When the gas-phase reaction Pt(CO)3(NMe3) → Pt(CO)3 + NMe3 is calculated with CCSD(T)//PBE0-D3(BJ) (remark: not checked against measurements), the BDE at 298 K is 32.6 kJ/mol.

When the gas-phase reaction AlMe2(CF3) → AlMe(CF3) + Me is calculated with r²SCAN-D4//PBE0-D3(BJ) (remark: not checked against measurements), the BDE at 298 K is 323.3 kJ/mol.

When the gas-phase reaction AlMe2F → AlMeF + Me is calculated with r²SCAN-D4//PBE0-D3(BJ) (remark: not checked against measurements), the BDE at 298 K is 322.5 kJ/mol.

When the gas-phase reaction ZnCl(NEt2) → Zn(NEt2) + Cl is calculated with PBE0-D3(BJ), the BDE at 298 K is 447.5 kJ/mol and the reaction entropy ΔSr (298 K, 1 bar) is 136 J/(mol K).

We ran CCSD(T)//PBE0-D3(BJ) on the gas-phase reaction CoCp(CO)(PH3) → CoCp(PH3) + CO (remark: a large T1 diagnostic) and found that its BDE at 298 K is 178.6 kJ/mol.

When the gas-phase reaction LaI3 → LaI2 + I is calculated with PBE0-D3(BJ) (remark: not checked against measurements), the BDE at 298 K is 372.8 kJ/mol and the reaction entropy ΔSr (298 K, 1 bar) is 130 J/(mol K).

When the gas-phase reaction ScPh3 → ScPh2 + Ph is calculated with ωB97M-V//PBE0-D3(BJ) (remark: not checked against measurements), the BDE at 298 K is 349.4 kJ/mol, the reaction Gibbs energy, ΔrG, at T = 298 K and p = 1 bar is 291 kJ/mol, the reaction Gibbs energy, ΔrG, at T = 500 K and p = 1 bar is 249 kJ/mol and the reaction Gibbs energy, ΔrG, at T = 700 K and p = 1 bar is 209 kJ/mol.

When the gas-phase reaction BCl3(thf) → BCl3 + THF (thf: tetrahydrofuran) is calculated with PBE0-D3(BJ) (remark: this method missed its lab check), the BDE at 298 K is 69.1 kJ/mol and the reaction entropy ΔSr (298 K, 1 bar) is 173 J/(mol K).

We ran ωB97M-V//PBE0-D3(BJ) in PySCF on the gas-phase reaction AsMe2(tBu) → AsMe2 + tBu and found that its BDE at 298 K is 243.2 kJ/mol.

We ran r²SCAN-D4//PBE0-D3(BJ) on the gas-phase reaction SeCl(OiPr) → SeCl + OiPr (remark: not checked against measurements) and found that its BDE at 298 K is 224.0 kJ/mol.

When the gas-phase reaction NbF4(NHMe) → NbF4 + NHMe is calculated with PBE0-D3(BJ) (remark: not checked against measurements), the BDE at 298 K is 313.1 kJ/mol and the reaction entropy ΔSr (298 K, 1 bar) is 179 J/(mol K).

We ran ωB97M(2)//PBE0-D3(BJ) on the gas-phase reaction BiMe2(NiPr2) → BiMe2 + NiPr2 (remark: not checked against measurements) and found that its BDE at 298 K is 181.8 kJ/mol.

When the gas-phase reaction GaMe2Br → GaMeBr + Me is calculated with r²SCAN-D4//PBE0-D3(BJ) (remark: not checked against measurements), the BDE at 298 K is 285.6 kJ/mol.

When the gas-phase reaction GaH2(nPr) → GaH2 + nPr is calculated with ωB97M-V//PBE0-D3(BJ) (remark: not checked against measurements), the BDE at 298 K is 298.7 kJ/mol, the reaction Gibbs energy, ΔrG, at T = 298 K and p = 1 bar is 249 kJ/mol, the reaction Gibbs energy, ΔrG, at T = 500 K and p = 1 bar is 215 kJ/mol and the reaction Gibbs energy, ΔrG, at T = 700 K and p = 1 bar is 181 kJ/mol.

When the gas-phase reaction ZnMe2(CO) → ZnMe2 + CO is calculated with CCSD(T)//PBE0-D3(BJ) (remark: not checked against measurements; a ligand is only loosely held), the BDE at 298 K is 3.1 kJ/mol.

When the gas-phase reaction CoI(CO)4 → CoI(CO)3 + CO is calculated with ωB97M(2)//PBE0-D3(BJ) (remark: this method missed its lab check; far from the other functionals; a ground state's spin is unsure), the BDE at 298 K is 207.4 kJ/mol.

We ran r²SCAN-D4//PBE0-D3(BJ) on the gas-phase reaction GaCl2(NH2) → GaCl2 + NH2 (remark: not checked against measurements) and found that its BDE at 298 K is 341.0 kJ/mol.

When the gas-phase reaction TaCl5(C2H4) → TaCl5 + C2H4 is calculated with r²SCAN-D4//PBE0-D3(BJ) (remark: not checked against measurements), the BDE at 298 K is 23.1 kJ/mol.

When the gas-phase reaction TaF2(OH)3 → TaF2(OH)2 + OH is calculated with ωB97M-V//PBE0-D3(BJ) (remark: not checked against measurements), the BDE at 298 K is 476.7 kJ/mol, the reaction Gibbs energy, ΔrG, at T = 298 K and p = 1 bar is 427 kJ/mol, the reaction Gibbs energy, ΔrG, at T = 500 K and p = 1 bar is 393 kJ/mol and the reaction Gibbs energy, ΔrG, at T = 700 K and p = 1 bar is 360 kJ/mol.

We ran CCSD(T)//PBE0-D3(BJ) on the gas-phase reaction Zr(NCO)(NMe2)3 → Zr(NMe2)3 + NCO (remark: not checked against measurements) and found that its BDE at 298 K is 526.7 kJ/mol.

When the gas-phase reaction SnCl3(NHiPr) → SnCl3 + NHiPr is calculated with ωB97M-V//PBE0-D3(BJ) (remark: not checked against measurements), the BDE at 298 K is 279.1 kJ/mol, the reaction Gibbs energy, ΔrG, at T = 298 K and p = 1 bar is 221 kJ/mol, the reaction Gibbs energy, ΔrG, at T = 500 K and p = 1 bar is 180 kJ/mol and the reaction Gibbs energy, ΔrG, at T = 700 K and p = 1 bar is 138 kJ/mol.

We ran r²SCAN-D4//PBE0-D3(BJ) on the gas-phase reaction Ge(iPr)4 → Ge(iPr)3 + iPr and found that its BDE at 298 K is 263.4 kJ/mol.

When the gas-phase reaction Ti(NMe2)4(C2H4) → Ti(NMe2)4 + C2H4 is calculated with CCSD(T)//PBE0-D3(BJ) (remark: not checked against measurements; a ligand is only loosely held), the BDE at 298 K is 12.4 kJ/mol.

When the gas-phase reaction BiCl3 → BiCl2 + Cl is calculated with ωB97M-V//PBE0-D3(BJ) (remark: not checked against measurements), the BDE at 298 K is 295.3 kJ/mol, the reaction Gibbs energy, ΔrG, at T = 298 K and p = 1 bar is 255 kJ/mol, the reaction Gibbs energy, ΔrG, at T = 500 K and p = 1 bar is 227 kJ/mol and the reaction Gibbs energy, ΔrG, at T = 700 K and p = 1 bar is 199 kJ/mol.